Computed values

- ordered Mg₀.₂Zn₀.₈Se₀.₄Te₀.₆ (space group No. 160): MACE-MPA-0 (machine-learned potential) (remark: without LO-TO splitting) top zone-centre optical mode 270 cm^-1
- SrLa₂NbO₆ (space group No. 148): DFT-r2SCAN density of states within about 0.2 eV of the Fermi energy 0.489 states/eV per atom